First-principles data

At the HSE06 level, MgScNiCu (F-43m) (remark: doubtful: it includes the strain energy of another functional's geometry) shows an E$_{f}$ of -0.26 eV/atom. At the HSE06 level, the (010) surface of Ca2MgS3 (Immm) (13.8 Å film) shows a surface formation energy of 0.40 J m⁻². At the LDA level, Fe$_{3}$Ir (Pmmn) (remark: doubtful: it includes the strain energy of another functional's geometry) shows an E$_{f}$ of -0.19 eV/atom. At the HSEsol level, Zr$_{5}$Si$_{3}$ (P$\bar{3}$1m) shows a mean density of states in a window of roughly ±0.4 eV centred on E$_{F}$ of 0.355 states/eV per atom. At the PBEsol level, La4Te2SeS (P2/m) shows a mean density of states in a window of roughly ±0.4 eV centred on E$_{F}$ of 0.534 states/eV per atom, a polycrystalline shear modulus in the Voigt-Reuss-Hill approximation of 32.72 GPa, an E$_{VRH}$ of 84.95 GPa, a Poisson's ratio (Hill) of 0.298, a polycrystalline longitudinal sound velocity of 4.163 km/s and a polycrystalline transverse sound velocity of 2.232 km/s. At the vdW-DF2 level, the (10$\bar{1}$0) facet of Y$_{2}$Fe$_{3}$Al (P6$_{3}$/mmc) (4.5-Å-thick slab) shows a workfunction of 3.37 eV. According to PBEsol, the (110) facet of Ti$_{5}$Fe$_{4}$Rh (P4/mmm) (8.3-Å-thick slab) has a surface formation energy of 2.56 J m⁻². At the r2SCAN+rVV10 level, a neutral As vacancy (site 5 of 5) in In5GaAs5Sb (Cm) (36-atom cell, from the pure elements) (remark: doubtful: it includes the strain energy of another functional's geometry) shows a formation enthalpy of 2.80 eV.